Computed values

clean TiN(100) surface, reaction [CH3O]* + Mo(NtBu)2(NMe2)2 → NMe2* + [CH3O]Mo(NtBu)2(NMe2) (Mo(NtBu)2(NMe2)2 = bis(tert-butylimido)bis(dimethylamido)molybdenum) at a full inhibitor layer of trimethoxy(propyl)silane (bound by Si(nPr)(OMe)3 → SiC5H13O2* + CH3O*; 1.7 per nm²), slab cell with a surface area of 1.78 nm²; r2SCAN+rVV10 (remark: an unconfirmed saddle); reacting Mo···O separation at the transition state: 2.58 angstrom; reacting N···Ti separation at the transition state: 4.03 angstrom; reacting Mo···N separation at the transition state: 2.03 angstrom; reacting O···Ti separation at the transition state: 2.57 angstrom
a-Al₂O₃ with an OH site density of 7.2 sites/nm², reaction [C3H7O]* + Mo(CO)6 → [C3H7O]Mo(CO)5* + CO at a full inhibitor layer of isopropanol (bound by iPrOH + OH* → C3H7O* + H2O; 3.6 per nm²), slab cell with a surface area of 1.11 nm²; r2SCAN+rVV10 (remark: one patch of a glass that a learned potential made; the slab has a lower form); reacting Mo···O separation at the transition state: 3.05 angstrom; reacting Mo···C separation at the transition state: 3.09 angstrom
amorphous Si₃N₄ film surface with NH₂ and NH site densities of 4.3 and 4.3 nm⁻², respectively, reaction [C2F3O2]* + Mo(CO)6 → [C2F3O2]Mo(CO)5* + CO at a full inhibitor layer of CF3COOH (bound by CF3COOH + NH2* → C2O2F3* + NH3; 3.4 per nm²), less one molecule per cell,, slab cell with a surface area of 1.16 nm²; r2SCAN+rVV10 (remark: one patch of a glass that a learned potential made; the slab has a lower form); reacting Mo···O separation at the transition state: 2.73 angstrom; reacting Mo···C separation at the transition state: 3.00 angstrom
a-SiO₂ with an OH site density of 4.1 sites/nm², reaction [C2F3O2]* + Mo(CO)6 → [C2F3O2]Mo(CO)5* + CO at a full inhibitor layer of CF3COOH (bound by CF3COOH + OH* → C2O2F3* + H2O; 3.4 per nm²), less one molecule per cell,, slab cell with a surface area of 1.45 nm²; r2SCAN+rVV10 (remark: an unconfirmed saddle; one patch of a glass that a learned potential made; the slab has a lower form); reacting Mo···O separation at the transition state: 2.74 angstrom; reacting Mo···C separation at the transition state: 2.94 angstrom
bare molybdenum(110), reaction MoO2Cl2 → MoOCl2* + O* at a full inhibitor layer of methanesulfonic acid (bound by MeSO3H → CH3SO3* + ½ H2; 5.9 per nm²), slab cell with a surface area of 1.54 nm²; r2SCAN+rVV10 (remark: an inhibitor lifts off the surface, over an unknown barrier; includes a rearrangement of the surface; the inhibitors move aside, over an unknown barrier); TS Mo···O distance, shorter reacting contact: 3.13 angstrom; larger reactive Mo-O separation at the transition state: 3.23 angstrom